First-principles data

## (001) Mg surface (Fm3̄m), 20.3 Å thick
PET-OMAD-S (machine-learned potential) results
surface energy: 0.74 J/m2
experiment: Mg (P63/mmc): mean surface energy 0.79 J/m²